Computed values

O$_2$ adsorbed on Ru(0001) with an O precoverage of 9.8 nm⁻², 1.02 nm² of surface per periodic cell; rev-vdW-DF2; shortest interfacial O–Ru bond, adsorbate O to surface Ru 1.98 Å; O–O bond length in the adsorbate 1.44 Å